Simulation summary

Crystal & Space group & System & Method & Remark & Result \\
\hline
cesium copper selenide (CsCu$_4$Se$_3$) & #123 & r²SCAN geometry & PBEsol + Boltzmann transport with a constant mean free path & not checked against measurements & transverse ordinary magnetoresistance Δρ/ρ$_0$ (three-axis mean, B × mean free path = 100 T·nm) 1.2 %; transverse ordinary magnetoresistance Δρ/ρ$_0$ (three-axis mean, B × mean free path = 1000 T·nm) 39 %; ordinary (orbital) longitudinal magnetoresistance averaged over three axes at a field–mean-free-path product of 100 T nm 0.39 %; ordinary (orbital) longitudinal magnetoresistance averaged over three axes at a field–mean-free-path product of 1000 T nm 5.5 % \\
zinc blende GaAs & #216 & nearest-neighbor $\mathrm{As_{Ga}}$–$\mathrm{C_{As}}$ pair, q = -1, C3v & RPBE at r²SCAN's lattice & the cell may be too small & average C–Ga bond length (3 bonds of the defect C, 64-site supercell, single k-point) 2.056 Å \\
amorphous HfO$_2$ with 6.7 OH per nm² plus the O-MoO$_2$Cl* groups left by O-H* + MoO$_2$Cl$_2$ → O-MoO$_2$Cl* + HCl & - & reaction MoO2Cl* + H2 → MoHO2* + HCl, supercell area of 1.19 nm² & r²SCAN+rVV10 & not checked against measurements; one patch of a glass that a learned potential made & reaction energy from the separated reactants to the separated products 1.24 eV \\
Cl-for-Al substitution at the Σ5 (310)[001] STGB of θ-CuAl$_2$ & - & solute on the Al site 3.0 Å away from the interface plane, boundary area of 0.91 nm² per solute atom & r2SCAN meta-GGA & not checked against measurements; the solute relaxes over 1 Å off that site & segregation energy relative to a substitutional site in bulk CuAl$_2$ (negative = favorable segregation) -0.14 eV \\